[PBEsol] CrSbS3, sheet, -2.4% in-plane biaxial strain: avg. NN distance r_NN = 2.385 angstrom, geometric thickness (center to center of the outermost atoms) = 6.418 angstrom, minimum first-shell distance around S = 2.209 angstrom, longest S bond length in the first coordination shell = 2.611 angstrom
[PBE] LaYSc2O6 in P-3m1, trigonal, ε_biax = +3% in the (10-10) plane, all other strains zero: avg. NN distance r_NN = 2.166 angstrom, minimum first-shell distance around La = 2.433 angstrom, longest La bond length in the first coordination shell = 2.456 angstrom
[PBE] Ba4PbSn5O15 in P4/mmm, tetragonal, fixed Ba4PbTi5O15 cell: avg. NN distance r_NN = 2.166 angstrom, ⟨d_NN⟩ (Sn site, 6-fold coordination) = 2.003 angstrom
[PBE] NaY2ScS4 in C2/m, +3% uniaxial strain along [010], other dimensions held: avg. NN distance r_NN = 2.711 angstrom, minimum first-shell distance around Na = 2.756 angstrom, longest Na bond length in the first coordination shell = 2.843 angstrom
[PBEsol] Ge2SSe, sheet, +2.4% biaxial strain in its plane: avg. NN distance r_NN = 2.433 angstrom, geometric thickness (center to center of the outermost atoms) = 2.468 angstrom, minimum first-shell distance around Ge = 2.360 angstrom, longest Ge bond length in the first coordination shell = 3.090 angstrom
[PBE] HfSnS4 in Imma, -2.25% biaxial strain in the (010) plane, other dimensions held: avg. NN distance r_NN = 2.559 angstrom, minimum first-shell distance around Sn = 2.579 angstrom, longest Sn bond length in the first coordination shell = 2.629 angstrom
[PBEsol] AlTaSe2Te2, sheet, +3% uniaxial strain along a shortest lattice vector, other dimensions held: avg. NN distance r_NN = 2.612 angstrom, geometric thickness (center to center of the outermost atoms) = 3.385 angstrom, minimum first-shell distance around Te = 2.775 angstrom, longest Te bond length in the first coordination shell = 2.923 angstrom
[PBE+D3(BJ)] W2Se in P4/nmm, tetragonal, fixed Ta2Se cell: avg. NN distance r_NN = 2.718 angstrom, average W-site bond length (first coordination sphere) = 2.954 angstrom
[PBE] ScTaO4 in Cmmm, on the lattice of AlTaO4: avg. NN distance r_NN = 1.941 angstrom, ⟨d_NN⟩ (Sc site, 6-fold coordination) = 2.005 angstrom
[PBEsol] Sr2ScMnO5F in Pmmm, orthorhombic, fixed Sr2GaMnO5F cell: avg. NN distance r_NN = 2.023 angstrom, ⟨d_NN⟩ (Sc site, 6-fold coordination) = 1.954 angstrom
[PBE] Al2O3 in R3m, rhombohedral, ε = +2.4% along [0001], all other strain components zero: avg. NN distance r_NN = 1.893 angstrom, minimum first-shell distance around Al = 1.753 angstrom, longest Al bond length in the first coordination shell = 2.048 angstrom
[r²SCAN] Cu2PbO2 in C2/c, +3.38% shear strain between [001] and [010]: avg. NN distance r_NN = 1.934 angstrom, minimum first-shell distance around Pb = 2.274 angstrom, longest Pb bond length in the first coordination shell = 2.499 angstrom
[PBE+D3(BJ)] HfMoS4 in Pm, monoclinic, fixed WMoS4 cell: avg. NN distance r_NN = 2.416 angstrom, ⟨d_NN⟩ (Hf site, 6-fold coordination) = 2.484 angstrom
[PBEsol] YLuO3 in I4/mcm, tetragonal, fixed LaLuO3 cell: avg. NN distance r_NN = 2.203 angstrom, ⟨d_NN⟩ (Y site, 4-fold coordination) = 2.450 angstrom
[PBEsol] Ru2Ni in Fm-3m, cubic, fixed Fe2Ni cell: avg. NN distance r_NN = 2.336 angstrom, ⟨d_NN⟩ (Ru site, 4-fold coordination) = 2.336 angstrom
[PBE] ordered Sn0.125Si0.875 in P-43m, cubic, ε_biax = +1% in the (001) plane, all other strains zero: avg. NN distance r_NN = 2.429 angstrom, minimum first-shell distance around Sn = 2.562 angstrom, longest Sn bond length in the first coordination shell = 2.562 angstrom
[PBE+D3(BJ)] WSnS3Se in P3m1, trigonal, ε_biax = +2% in the (0001) plane, all other strains zero: avg. NN distance r_NN = 2.542 angstrom, minimum first-shell distance around W = 2.476 angstrom, longest W bond length in the first coordination shell = 2.476 angstrom
[PBE] VO2, sheet: avg. NN distance r_NN = 1.950 angstrom, geometric thickness (center to center of the outermost atoms) = 2.271 angstrom, unit-cell parameter a = 2.746 angstrom, ⟨d_NN⟩ (V site, 6-fold coordination) = 1.950 angstrom
[PBE+D3(BJ)] 1T-SnS2, ε_biax = +2.4% in the (0001) plane, all other strains zero: avg. NN distance r_NN = 2.609 angstrom, minimum first-shell distance around S = 2.609 angstrom, longest S bond length in the first coordination shell = 2.609 angstrom
[PBE] LiBr in P63/mmc, -3% biaxial strain in the (10-10) plane, other dimensions held: avg. NN distance r_NN = 2.682 angstrom, minimum first-shell distance around Li = 2.682 angstrom, longest Li bond length in the first coordination shell = 2.726 angstrom
[PBEsol] ordered Sn0.4Ge0.6Te in C2/m, monoclinic, ε_biax = +1.5% in the (001) plane, all other strains zero: avg. NN distance r_NN = 2.997 angstrom, minimum first-shell distance around Ge = 2.956 angstrom, longest Ge bond length in the first coordination shell = 3.055 angstrom
[PBE+D3(BJ)] PtS2 in P-3m1, trigonal, ε = +3% along [1-100], all other strain components zero: avg. NN distance r_NN = 2.399 angstrom, minimum first-shell distance around Pt = 2.399 angstrom, longest Pt bond length in the first coordination shell = 2.422 angstrom
[LDA] ordered Ta0.5Nb0.5C in P-6m2, hexagonal, ε_biax = +1.6% in the (0001) plane, all other strains zero: avg. NN distance r_NN = 2.148 angstrom, minimum first-shell distance around C = 2.148 angstrom, longest C bond length in the first coordination shell = 2.183 angstrom
[PBE] AuCuO4Br2, sheet: avg. NN distance r_NN = 1.774 angstrom, geometric thickness (center to center of the outermost atoms) = 2.990 angstrom, unit-cell parameter a = 4.008 angstrom, unit-cell edge length b = 7.304 angstrom, ⟨d_NN⟩ (Br site, 2-fold coordination) = 2.496 angstrom